Computed values

[DFT (r2SCAN)] V2RhC in P6_3/mmc: mean atomic volume = 11.4 A^3/atom
[DFT (r2SCAN)] Sr2Rh in Fm-3m, (331) facet: work function φ = 2.59 eV